| crystal | space group | method | result |
|---|---|---|---|
| GdYV2O8 | I-4m2 | r2SCAN | average spin moment per Gd atom including induced moments 7 Bohr magnetons |
| Mn2P3O10 | P2_1/m | HSE06 | maximum absolute local magnetic moment on Mn (atomic-sphere integration) 3.80 Bohr magnetons |
| La2Ga2Se | R-3m | r²SCAN+rVV10 | interband contribution to ε_2 at 0.5 eV 17; interband contribution to ε_2 at 0.75 eV 18; interband contribution to ε_2 at 1 eV 13; interband contribution to ε_2 at 1.25 eV 13; interband contribution to ε_2 at 1.5 eV 17; interband contribution to ε_2 at 2 eV 18 |
| Na3TlIn2Br6 | C2/m | r²SCAN+rVV10 | electron band mass 0.57 m₀ |